amorphous In-Zn oxide (In:Zn = 5:1), In atom (bonded to 5 O at 2.04 to 2.31 Å), defect-free, quenched sample 7 / r2SCAN with semicore states (remark: such values missed their lab check, which had only other elements; a learned potential made the glass) / nuclear quadrupole interaction constant C_Q(¹¹⁵In) -289 MHz